r²SCAN gives W-site Ti in amorphous W$_{50}$Si$_{20}$N$_{30}$ (mean across local environments, one per site) (remark: not checked against measurements; a learned potential made the glass; some hops don't start from their lowest state; some hops end in hardly any well; sites were chosen for an easy hop of the host's atom) an activation barrier for a jump into an adjacent vacant W site of 1.06 eV.

PBEsol on r2SCAN geometries gives In on W's site in amorphous WSi2 (mean over sites) (remark: not checked against measurements; a learned potential made the glass; sites were chosen for an easy hop of the host's atom) an activation barrier for a jump into an adjacent vacant W site of 0.81 eV.

RPBE on r2SCAN geometries gives W-site Bi in amorphous W$_{39}$Si$_{23}$N$_{38}$ (mean across local environments, one per site) (remark: not checked against measurements; a learned potential made the glass; some hops end in hardly any well; sites were chosen for an easy hop of the host's atom) an activation barrier for a jump into an adjacent vacant W site of 1.31 eV.

r²SCAN predicts that W-site P in amorphous Ru$_{46}$W$_{28}$N$_{26}$ (mean across local environments, one per site) (remark: not checked against measurements; a learned potential made the glass; only 2 sites gave a value; sites were chosen for an easy hop of the host's atom) has an activation barrier for a jump into an adjacent vacant W site of 1.59 eV.

RPBE on r2SCAN geometries predicts that Be on W's site in amorphous W39Si23N38 (mean over sites) (remark: not checked against measurements; a learned potential made the glass; sites were chosen for an easy hop of the host's atom) has an activation barrier for a jump into an adjacent vacant W site of 0.45 eV.